DFT results

ωB97M-V/C-PCM//B3LYP-D4 run on the aqueous cleavage of the In-N bond of In(OH)2(H2O)-NH2 (a cluster model of InN) by H3PO4, 3 further explicit waters, etchant at 1 mol/L, a path on which the metal first binds the new group (remark: this method missed its lab check; the change with temperature is unreliable; the metal has fewer neighbors than in many solids, so may react far more easily than its film; the metal may hold too few waters; ωB97M-V's barriers on metals are below measured ones) finished: base-10 logarithm of the per-bond Eyring rate in s⁻¹ at 80 °C and an etchant concentration of 1 mol L⁻¹ = 2.9, base-10 logarithm of the per-bond Eyring rate in s⁻¹ at 160 °C and an etchant concentration of 1 mol L⁻¹ = 4.7
PBE0-D3(BJ)/SMD//B3LYP-D4 run on SiH(GeH3)2-SiH3/H2O etch reaction (SiGe cluster model, Si-Si bond breaking, aqueous), 3 further explicit waters, in pure water, direct path with no adduct (remark: this method missed its lab check; the change with temperature is unreliable) finished: log10 of the Eyring rate constant per bond (s⁻¹) in pure water at 80 °C = -9.7, log10 of the Eyring rate constant per bond (s⁻¹) in pure water at 160 °C = -6.9
r2SCAN-D4/SMD//B3LYP-D4 run on the aqueous oxidation of the Si-H bond of Si(SiH3)3-H (a cluster model of silicon) by H2O2 with H3O⁺, 3 further explicit waters, etchant at 1 mol/L, its parts already together, one-step oxidation (remark: this method missed its lab check; the change with temperature is unreliable) finished: decadic logarithm of the Eyring–Polanyi rate per bond in s⁻¹ at 80 °C with the pre-formed etchant complex at 1 mol dm⁻³ = -0.9
PBE0-D3(BJ)/SMD//B3LYP-D4 run on oxidation of Ge(OH)2F–SiH3 (SiGe model cluster) at the Ge–Si bond by CH3COOOH(aq), 3 further explicit waters, etchant at 1 mol/L, multistep oxidation (remark: this method missed its lab check; the change with temperature is unreliable; a lower path may exist; ωB97M-V's barriers for Ge and SiGe are far above those from measured etch rates) finished: base-10 logarithm of the per-bond Eyring rate in s⁻¹ at 80 °C and an etchant concentration of 1 mol L⁻¹ = 0.5
LC-ωPBE-D3(BJ)/SMD//B3LYP-D4 run on the aqueous cleavage of the Si-Si bond of Si(OH)3-SiH3 (a cluster model of silicon) by HF, 3 further explicit waters, etchant at 1 mol/L, associative path (remark: this method missed its lab check; the change with temperature is unreliable) finished: base-10 logarithm of the per-bond Eyring rate in s⁻¹ at 80 °C and an etchant concentration of 1 mol L⁻¹ = -2.1
LC-ωPBE-D3(BJ)/SMD//B3LYP-D4 run on aqueous cleavage of the Si-O bond of SiH3-OSiH3 (a cluster model of hydrogen silsesquioxane) by acid hydrolysis with H3O⁺, 3 further explicit waters, etchant at 1 mol/L, associative path (remark: this method missed its lab check; the change with temperature is unreliable; probably too high, as the hydronium must stay beside the bond) finished: base-10 logarithm of the per-bond Eyring rate in s⁻¹ at 80 °C and an etchant concentration of 1 mol L⁻¹ = 0.6, base-10 logarithm of the per-bond Eyring rate in s⁻¹ at 160 °C and an etchant concentration of 1 mol L⁻¹ = 1.3
PBE0-D3(BJ)/SMD//B3LYP-D4 run on peracetic acid (PAA) oxidation of the Si–Si bond of the Si model cluster Si(SiH3)(OH)2–SiH3 in aqueous solution, 3 further explicit waters, etchant at 1 mol/L, multistep oxidation (remark: this method missed its lab check; the change with temperature is unreliable) finished: base-10 logarithm of the per-bond Eyring rate in s⁻¹ at 80 °C and an etchant concentration of 1 mol L⁻¹ = 0.9
ωB97M-V/C-PCM//B3LYP-D4 run on Si-O bond breaking by F⁻(aq) in SiO2 modeled as a Si(OH)3-OSi(OH)3 cluster, 2 further explicit waters, etchant at 1 mol/L, associative path (remark: this method missed its lab check; the change with temperature is unreliable) finished: base-10 logarithm of the per-bond Eyring rate in s⁻¹ at 80 °C and an etchant concentration of 1 mol L⁻¹ = 4.5
ωB97M-V/C-PCM//B3LYP-D4 run on aqueous Si–O hydrolysis (cluster: Si(OH)3-OSiH3, model for: SiO2, reagent: H2O, assisting species: HF), 3 further explicit waters, etchant at 1 mol/L, associative path (remark: this method missed its lab check; the change with temperature is unreliable) finished: base-10 logarithm of the per-bond Eyring rate in s⁻¹ at 80 °C and an etchant concentration of 1 mol L⁻¹ = -3.3
PBE0-D3(BJ)/SMD//B3LYP-D4 run on the aqueous cleavage of the Si-O bond of Si(OH)3-OGe(OH)3 (a cluster model of SiGe's oxide) by water (helped by H3PO4), 3 further explicit waters, etchant at 1 mol/L, associative path (remark: this method missed its lab check; the change with temperature is unreliable) finished: base-10 logarithm of the per-bond Eyring rate in s⁻¹ at 80 °C and an etchant concentration of 1 mol L⁻¹ = -0.3, base-10 logarithm of the per-bond Eyring rate in s⁻¹ at 160 °C and an etchant concentration of 1 mol L⁻¹ = -0.1
r2SCAN-D4/SMD//B3LYP-D4 run on HCl-mediated Ga–Sb bond scission in the GaSb model cluster GaCl2(H2O)-SbH2 in water, 3 further explicit waters, etchant at 1 mol/L, its parts already together, a path on which the metal first binds the new group (remark: this method missed its lab check; the change with temperature is unreliable; the metal has fewer neighbors than in many solids, so may react far more easily than its film; the metal may hold too few waters; ωB97M-V's barriers on metals are below measured ones) finished: decadic logarithm of the Eyring–Polanyi rate per bond in s⁻¹ at 80 °C with the pre-formed etchant complex at 1 mol dm⁻³ = 2.8
LC-ωPBE-D3(BJ)/SMD//B3LYP-D4 run on the aqueous cleavage of the Nb-N bond of NbO(OH)2-NHNbO(OH)2 (a cluster model of the oxidised surface of a nitride of Nb) by acid hydrolysis with H3O⁺, 3 further explicit waters, etchant at 1 mol/L, hydrolysis (remark: this method missed its lab check; the change with temperature is unreliable; rough, as its top isn't a saddle; the metal has fewer neighbors than in many solids, so may react far more easily than its film; the metal may hold too few waters; ωB97M-V's barriers on metals are below measured ones; forms with a further bridge, which can be much lower, were left out) finished: base-10 logarithm of the per-bond Eyring rate in s⁻¹ at 80 °C and an etchant concentration of 1 mol L⁻¹ = 8.3, base-10 logarithm of the per-bond Eyring rate in s⁻¹ at 160 °C and an etchant concentration of 1 mol L⁻¹ = 9.4
PBE0-D3(BJ)/SMD//B3LYP-D4 run on aqueous reaction in which H2O2 combined with HCl oxidizes the silicon–silicon bond of Si(SiH3)F2-SiH3 (a molecular model of silicon), 3 further explicit waters, etchant at 1 mol/L, its parts already together, multistep oxidation (remark: this method missed its lab check; the change with temperature is unreliable) finished: decadic logarithm of the Eyring–Polanyi rate per bond in s⁻¹ at 80 °C with the pre-formed etchant complex at 1 mol dm⁻³ = 1.0
PBE0-D3(BJ)/SMD//B3LYP-D4 run on Si-O hydrolysis step in acidic wet etching of SiO2 (modeled by the SiF3-OSi(OH)3 cluster) with aqueous H3O⁺, 3 further explicit waters, etchant at 1 mol/L, associative path (remark: this method missed its lab check; the change with temperature is unreliable; probably too high, as the hydronium must stay beside the bond) finished: base-10 logarithm of the per-bond Eyring rate in s⁻¹ at 80 °C and an etchant concentration of 1 mol L⁻¹ = 1.0, base-10 logarithm of the per-bond Eyring rate in s⁻¹ at 160 °C and an etchant concentration of 1 mol L⁻¹ = 1.2
ωB97M-V/C-PCM//B3LYP-D4 run on reaction of aqueous OH⁻ with the arsenic-doped oxide model cluster Si(OH)3-OAs(OH)2 that breaks the Si–O bond, 3 further explicit waters, etchant at 1 mol/L, associative path (remark: this method missed its lab check; the change with temperature is unreliable) finished: base-10 logarithm of the per-bond Eyring rate in s⁻¹ at 80 °C and an etchant concentration of 1 mol L⁻¹ = 6.4
PBE0-D3(BJ)/SMD//B3LYP-D4 run on aqueous cleavage of the Si-O bond of Si(OSi(OH)3)2(OH)-OSi(OH)3 (a cluster model of SiO2) by F⁻, 3 further explicit waters, etchant at 1 mol/L, associative path (remark: this method missed its lab check; the change with temperature is unreliable) finished: base-10 logarithm of the per-bond Eyring rate in s⁻¹ at 80 °C and an etchant concentration of 1 mol L⁻¹ = 2.8